First-principles data

crystal & space group & method & strain at the best simple match to MgAl2O4(001) that keeps its symmetry [%] \\
\hline
Mn7Fe2Co3Ni6 & P4/mmm & r2SCAN meta-GGA & 1.1 \\
Ni4Co2Fe3Mn3 & No. 123 & r2SCAN meta-GGA & 0.80 \\
Mn3Fe2CoNi3 & P4mm & r2SCAN meta-GGA & 0.60 \\